Simulation summary

compound & symmetry & case & method & remark & cell volume per atom [Å3/atom] \\
\hline
Ta$_{4}$VC$_{5}$ & C2/m & - & DFT (r2SCAN) & - & 10.8 \\
NaLiNb$_{2}$O$_{6}$ & R3 & ε$_{biax}$ = +2.4% in the (0001) plane & PET-MAD-S 1.6 (machine-learned potential) & - & 11.8 \\
Au2PbCO & Amm2 & - & MACE-MPA-0 (machine-learned potential) & doubtful: it relaxed to a cell whose proportions differ from the given one's by over 8% & 18.8 \\
Nb$_{2}$AlC MAX phase & P6$_{3}$/mmc & ε$_{biax}$ = -0.8% in the (11$\bar{2}$0) plane & PET-OMAD-S (machine-learned potential) & - & 14.2 \\